Calculated properties

## Ba5 O2 S4 Sr1 in C2/m
DFT-PBEsol results
ΔE_f: -2.25 eV per atom